{"formula": "cubic GaP", "case": "C at an interstitial site (C_i)", "xc": "r2SCAN", "shortest C–P separation, defect charge +1 [Å]": 1.75, "shortest C–P separation, defect charge -1 [Å]": 1.75, "shortest C–P separation, defect charge -2 [Å]": 1.79}